DFT results

NiLi [Pm-3m] / MS2 / theoretical bandgap: 0.00 eV
3R-Lu2CCl2 / HSEsol+SOC / theoretical bandgap: 1.62 eV